DFT results

When the reaction NMe2* + H* → HNMe2 (ligand's removal by adsorbed hydrogen; following HNMe2 → NMe2* + H*) on bare W(110) surface (surface cell area 1.13 nm²) is calculated with r2SCAN+rVV10, the Bader charge of reacting N (TS) is -1.13 e and the Bader charge of reacting H (TS) is -0.06 e.
We ran r2SCAN+rVV10 on the reaction Al(CH3)3(g) + NH2* → NH(Al(CH3)2)* + CH4(g) (exchange with a surface group; the two bonds swap partners) at a surface Al atom on otherwise adsorbate-free AlN(10-10) surface (H on an adjacent N, 1.23 nm² surface cell) and found that its Bader charge of reacting N (TS) is -1.83 e, its Bader charge of reacting H (TS) is 0.33 e, its Bader charge of reacting Al (TS) is 2.43 e and its Bader charge of reacting C (TS) is -0.54 e.
We ran r2SCAN+rVV10 on the etch step (*NH)Si(CH3)3 + HF(g) → *NH2 + SiF(CH3)3(g) (HF breaking the last Si-N back bond) on α-cristobalite SiO2(101) with 4.9 single silanols per nm² (1.63 nm² cell) (remark: the saddle covers only a later part of the step; charges from the smooth valence density) and found that its QTAIM charge of the reacting N atom in the transition state is -1.67 e, its QTAIM charge of the reacting Si atom in the transition state is 2.86 e, its QTAIM charge of the reacting F atom in the transition state is -0.88 e and its QTAIM charge of the reacting H atom in the transition state is 0.49 e.